DFT results

Q: What does evGW0@r2SCAN give for LiBGeS4 [C2]?
A: The calculated band gap is 2.8 eV.

Q: What does DFT (PBEsol) give for ordered Cd2Ge0.5Si0.5O4 [P2/m] (keeping the Cd4SnSiO8 lattice)?
A: The calculated band gap is 0.5 eV.

Task: estimate the hybrid DFT (HSE06) result for TaCo8 [I4/mmm] (spins ferromagnetic).
Answer: calculated band gap 0.0 eV

Task: estimate the HSE06+D3 result for Sb2Se2Te [R-3m] (at a pressure of 2 GPa).
Answer: calculated band gap 0.5 eV

Task: estimate the GW (G0W0 from HSE06) result for K3ClBr2 [P-3m1].
Answer: calculated band gap 7.6 eV

Q: What does DFT (PBEsol) give for CsTmS2 [P63/mmc]?
A: The calculated band gap is 0.0 eV.

Q: What does SCAN give for PbC2O4 [C2/c] (under biaxial strain of -0.8% in the (010) plane)?
A: The calculated band gap is 3.1 eV.

Task: estimate the optPBE-vdW result for Mn2Co4AlSn [R-3m].
Answer: calculated band gap 0.0 eV

Task: estimate the PBEsol0 result for La3CuO6 [P2/m].
Answer: calculated band gap 3.0 eV

Q: What does B3LYP give for LiAcFeH6 [P3m1] (-0.5% strain applied along the [0001] axis)?
A: The calculated band gap is 3.1 eV.

Q: What does DD-r2SCANH give for NaCaScF6 [P3]?
A: The calculated band gap is 11.8 eV.

Q: What does DFT (PBEsol) give for Ti2Rh4Ni2B [I4/mmm] (+2% uniaxial strain along [110], other dimensions held)?
A: The calculated band gap is 0.0 eV.

Measurements on Eu2O3 (Ia-3) find a band gap of 4.5 eV.
Task: estimate the DFT (r2SCAN) result for A-type Eu2O3 [P-3m1] (remark: doubtful: the gap is so narrow that the bands may be crossed or inverted).
Answer: calculated band gap 0.1 eV

Q: What does WC give for HgFe [P4/mmm] (keeping the PtFe lattice)?
A: The calculated band gap is 0.0 eV.

Task: estimate the HSEsol result for C28H24N2O4S4 [P-1] (at a pressure of 0.5 GPa).
Answer: calculated band gap 1.7 eV

Task: estimate the r2SCAN+rVV10 result for CaY3Al8 [R3m].
Answer: calculated band gap 0.0 eV

Q: What does DFT (PBEsol) give for MnRu5Ga4 [P4/mmm]?
A: The calculated band gap is 0.0 eV.

Task: estimate the HSE06+D3 result for C2H8MgN2O4Se2 [P21/c] (at a pressure of 8 GPa).
Answer: calculated band gap 4.4 eV

Task: estimate the HSE06@PBE result for GeSi5 [P-3m1].
Answer: calculated band gap 0.9 eV

Task: estimate the hybrid DFT (HSE06) result for Ba2MgCd4Al3 [P-4m2].
Answer: calculated band gap 0.0 eV

In the lab, Se (rhombohedral (Se6 rings), R-3) at ambient pressure shows a band gap of 1.9 eV.
Q: What does rSCAN give for rhombohedral Se [R-3] (at 4.5 GPa)?
A: The calculated band gap is 1.3 eV.

Q: What does PBEsol+DMFT give for BaPdS2 [Cmcm]?
A: The calculated band gap is 0.8 eV.

Task: estimate the hybrid DFT (HSE06) result for Zr4MoGe3 [I4/mcm].
Answer: calculated band gap 0.0 eV

Task: estimate the M06-SX result for ordered Mg0.25Hg0.75Se0.25Te0.75 [P3m1].
Answer: calculated band gap 0.3 eV

Task: estimate the GLLB-SC result for Sn2Pb2GeSTe4 [Imm2] (under biaxial strain of -0.5% in the (001) plane).
Answer: calculated band gap 1.0 eV

Task: estimate the DFT (r2SCAN) result for PtPd4Ag3Au [Imm2] (+2.25% shear deformation between [001] and [100]).
Answer: calculated band gap 0.0 eV

Q: What does DFT (r2SCAN) give for Fe6GaGe [P4/mmm]?
A: The calculated band gap is 0.0 eV.

Q: What does HSEsol give for RuPtNiAl [F-43m]?
A: The calculated band gap is 0.0 eV.

Task: estimate the HSEsol result for Pb3MnBi2O9 [P-3m1] (on the lattice of Ba3MnBi2O9).
Answer: calculated band gap 0.0 eV

Task: estimate the MS0 result for SiGeC2 [P3m1] (at 8 GPa).
Answer: calculated band gap 2.1 eV

Q: What does M08-SO give for Ga3Se2S [P3m1] (at 3 GPa)?
A: The calculated band gap is 3.3 eV.

Q: What does r2SCANh give for ZrSnPt2Se8 [P1] (+2% biaxial strain in the (001) plane, other dimensions held)?
A: The calculated band gap is 1.2 eV.